Formula	Space group	Case	Method	Remark	Result
MoSi2	I4/mmm	freestanding 1.06-nm-diameter nanowire oriented along the [100] direction, wire stoichiometry Mo7Si14, 21 atoms in the 1D unit cell	DFT-r2SCAN	magnetic here, unlike the bulk, perhaps spuriously; functionals differ widely on its moments; its moments gain little, and may vanish with more k-points	highest atom-resolved magnetic moment 0.76 Bohr magnetons; minimum local magnetic moment (negative if antiparallel to the largest) -0.02 Bohr magnetons; summed site magnetic moments Σm_i per 21-atom cell 0.93 Bohr magnetons
amorphous HfO2 with 6.7 OH/nm²	-	(cyclopentadienyl)tris(dimethylamido)hafnium adsorbed on a full inhibitor layer of butanoic acid (bound by nPrCOOH + OH* → C4H7O2* + H2O; 5.0 per nm²), A = 1.19 nm² per cell	transition-state theory on rev-vdW-DF2//r2SCAN+rVV10	not checked against measurements; one patch of a glass that a learned potential made; with estimated vibrations	150 °C rate constant for desorption as the intact molecule, as log10(k/s⁻¹) 12.8
amorphous In-Ga oxide (In:Ga = 3:1)	-	In atom (bonded to 6 O; 3.69 Å from the defect) at an O vacancy holding two H (charge +2; as one H on metal and a hydroxyl; the missing O was bonded to 3 In; nearest metals In at 1.8 Å, In at 2.2 Å, In at 2.3 Å, In at 3.7 Å and In at 3.7 Å)	DFT-r2SCAN	such values missed their lab check, which had only other elements; a learned potential made the glass	¹¹⁵In C_Q -253 MHz; electric field gradient asymmetry parameter 0.44
the gas-phase dissociative ionization e⁻ + SbCl2(NMe2) → SbCl(NMe2) + Cl⁺ + 2 e⁻	-	-	CCSD(T)//ωB97X-D3(BJ)	not checked against measurements	Eth (thermochemical, 0 K) 16.40 eV
gas-phase ion-pair formation e⁻ + SiH3(NHtBu) → SiH2(NHtBu)⁺ + H⁻ + e⁻	-	-	CCSD(T)//ωB97X-D3(BJ)	not checked against measurements	Eth (thermochemical, 0 K) 9.29 eV
Si(111):F with one F per top Si	-	etch step (*Si)3Si• + CF3I(g) → (*Si)3SiI + CF3(g) (the dangling bond taking I from CF3I), surface area of 1.15 nm² per cell	r2SCAN+rVV10	-	length of the newly formed Si-I bond in the product 2.45 angstrom
gaseous ScEtCl2	-	name: dichloro(ethyl)scandium	binary-encounter-Bethe (BEB) theory on Hartree-Fock orbitals with an ωB97M-V threshold	not checked against measurements; Hartree-Fock's electronic state may differ from DFT's	Maxwellian-averaged ionization rate coefficient at an electron temperature of 2 eV 3.3e-16 m³/s; Maxwellian-averaged ionization rate coefficient at an electron temperature of 3 eV 2.9e-15 m³/s; Maxwellian-averaged ionization rate coefficient at an electron temperature of 5 eV 2e-14 m³/s; Maxwellian-averaged ionization rate coefficient at an electron temperature of 10 eV 1e-13 m³/s
the gas-phase dissociative electron attachment e⁻ + ZrCl(NH2) → ZrCl⁻ + NH2	-	-	r2SCAN-D4//ωB97X-D3(BJ)	not checked against measurements; a ground state's spin is unsure	Eth (thermochemical, 0 K) 3.37 eV